Within r2SCAN meta-GGA, hexagonal Cu4PdLa (No. 187) is found to have a number of 3d electrons per copper atom in filled states of 9.7 and a barycentre of the filled part of the Cu 3d band referenced to the Fermi energy of -3.13 eV. Within r2SCAN meta-GGA, monoclinic AuSc3N (No. 15) is found to have an average QTAIM charge of Sc of 1.61 e, an average QTAIM charge of Au of -2.81 e and an average QTAIM charge of N of -2.01 e.